Calculated properties

layer of atomic H on the Mo(110) surface, θ_H = 10.7 atoms/nm²
functional: r2SCAN+rVV10 on rescaled rev-vdW-DF2 geometries
remark: the same calculation in rev-vdW-DF2 missed its lab check on pure metals
mean adsorption energy per H atom (H taken from gaseous ½ H2, negative if exothermic): -0.80 eV

a layer of atomic H on the W(110) surface, 15.8 H atoms/nm²
functional: BEEF-vdW on rescaled rev-vdW-DF2 geometries
remark: the same calculation in rev-vdW-DF2 missed its lab check on pure metals
mean adsorption energy per H atom (H taken from gaseous ½ H2, negative if exothermic): -0.51 eV